Computed values

AlH(CH3)2* → AlH(CH3)* + CH3* on Al-terminated Al3Ta(110) with 3.6 N(CH3)2 nm⁻² preadsorbed, 1.4 nm² surface supercell | harmonic transition-state theory on optB88-vdW//rev-vdW-DF2 (remark: the same calculation in rev-vdW-DF2 missed its lab check on clean surfaces' barriers; the layer rearranges into a higher form than its reference, and a lower one may exist; any barrier to entering the layer is left out; only an estimate, as no saddle converged) | log10 of the unblocked reaction probability per gas-surface encounter at 300 °C (no blocking by the layer): -0.2
GaN(0001) (0.75 ML OH + 0.25 ML H2O, occupying all Ga top sites), etch step *Ga + *OH + HF(g) + NH3(g) → *Ga-F + H2O(g) + NH3(g) (HF turning OH into H2O, with NH3 as the proton's relay), surface unit cell of 1.05 nm² | rev-vdW-DF2//r2SCAN+rVV10 (remark: not checked against measurements; a barrierless path may exist; a higher saddle may lie on the way; the polar slab has an unscreened field; the saddle covers only a later part of the step; the saddle may be that of another motion; the surface is metastable, as it has a lower form) | activation energy from an intermediate: 0.41 eV | transition-state energy relative to the separated reactants: -1.04 eV | overall energy barrier, desorption included (largest energy rise from any state to any later state): 1.18 eV